RbTaN2 (I-42d); r2SCAN; modulus of rigidity (G): 20 GPa; Young's modulus: 55 GPa
NiCu7 (Fm-3m); r2SCAN; modulus of rigidity (G): 64 GPa; Young's modulus: 170 GPa
wollastonite (monocalcium silicate) (P-1); r2SCAN; modulus of rigidity (G): 51 GPa; Young's modulus: 131 GPa
CaHfH4 (I41/amd); r2SCAN; modulus of rigidity (G): 57 GPa; Young's modulus: 142 GPa
Y8AuP3S4 (R-3m); r2SCAN; modulus of rigidity (G): 52 GPa; Young's modulus: 129 GPa
ScTi2N3 (I4/mmm); r2SCAN; modulus of rigidity (G): 190 GPa; Young's modulus: 459 GPa
Na2LiMnF5 (Ima2); r2SCAN+U; modulus of rigidity (G): 21 GPa; Young's modulus: 55 GPa
MgSc5O8 (F-43m); r2SCAN; modulus of rigidity (G): 69 GPa; Young's modulus: 181 GPa
LiTa8W4N16 (P4/mmm); r2SCAN; modulus of rigidity (G): 189 GPa; Young's modulus: 475 GPa
CsCuHfTe3 (P21/m); r2SCAN+rVV10; modulus of rigidity (G): 15 GPa; Young's modulus: 38 GPa
UV(BO3)2 (R-3); r2SCAN+U; modulus of rigidity (G): 50 GPa; Young's modulus: 134 GPa
Ni2Si (dinickel silicide) (P-62m); r2SCAN; modulus of rigidity (G): 78 GPa; Young's modulus: 210 GPa; vs measured: Ni2Si (Pnma): Young's modulus = 160.88 GPa
NaRh3Ga2 (P6/mmm); r2SCAN; modulus of rigidity (G): 54 GPa; Young's modulus: 142 GPa
YMoO3 (Pnma); r2SCAN+U; modulus of rigidity (G): 71 GPa; Young's modulus: 190 GPa
AgSi2As3 (Imm2); r2SCAN; modulus of rigidity (G): 32 GPa; Young's modulus: 84 GPa
Bi2CoPdO5 (P2/m); r2SCAN+U; modulus of rigidity (G): 22 GPa; Young's modulus: 61 GPa